Computed values

Si-doped Σ11 (113)[1-10] symmetric tilt grain boundary in bcc W, one solute atom per 1.00 nm² by RPBE (remark: the same calculation in r2SCAN missed its lab check) => minimum segregation energy over all sites, relative to a substitutional site in bulk W (negative if bound) -1.71 eV